Computed values

According to PBEsol, TaTi3Ge2Si6 (C2, #5) (remark: doubtful: it includes the strain energy of another functional's geometry) has a formation energy referenced to the C2 phases of Ti2GeSi3 and Ta2GeSi3 of -16.25 meV atom⁻¹.